Computed values

Crystal  Symmetry  System  Method  Remark  D(E) averaged from about 0.4 eV below to about 0.4 eV above EF [states/eV per atom]
PdPtSi2  Pmc21  -  PBEsol  -  0.257
MoNbSe4  P-6m2, no. 187  -  LDA  -  0.404
PdNiSi2  Pmm2  -  optB88-vdW  -  0.293
ordered Ta1.5Nb1.5CN2  C2, no. 5  -  r2SCAN  -  0.229
Sn3PdAu2  P-3m1, no. 164  Zn-for-Pd substitution, 25% Zn doping  LDA  -  0.381
Ni3PdSi4  Pm, no. 6  Zn-for-Ni substitution (site 3 of 3), 16.7% Zn doping  PBE  -  0.331
NbTa2TiC4  P2/m, no. 10  B-for-C substitution (next to 1 Nb, 3 Ta and 2 Ti), 12.5% B doping  r2SCAN  -  0.298
WTaO4  Pmmm, no. 47  -  rSCAN  -  0.392
GaZnMg14  Amm2, no. 38  Ag-for-Mg substitution (site 7 of 7), on 1 of 28 sublattice sites  PBE+D3  -  0.338
ZrTa2C3  Pmmn  -  r2SCAN  doubtful  0.266
ordered W0.875Mo0.125  C2/m, no. 12  Zr-for-W substitution (site 3 of 4), on 1 of 21 sublattice sites  r2SCAN  -  0.423
LuRu2Si2  I4/mmm  -  optB88-vdW  -  0.480